Calculations on a Ga atom (neighbours O at 1.78, 1.88, 1.89 and 1.92 Å; nearest metal Ga at 2.97 Å; 2.87 Å from the defect) at interstitial H (charge +1; as a hydroxyl; nearest metals Ga at 2.3 Å, Ga at 2.6 Å, In at 2.7 Å, Ga at 2.9 Å and Ga at 3.1 Å) in amorphous InGaZnO4 of low density (4.75 g/cm³) with r2SCAN (remark: not checked against measurements; a learned potential made the glass; includes a lasting rearrangement of the glass; without the cell's charged background, about 0.2 eV higher per unit of positive charge; with the core hole its sign may differ) yield an initial-state Ga 1s core-level binding energy shift relative to the Ga average in the defect-free film of 0.20 eV and a Ga 1s binding energy shift without final-state effects, relative to the same atom in the absence of the defect of 0.52 eV.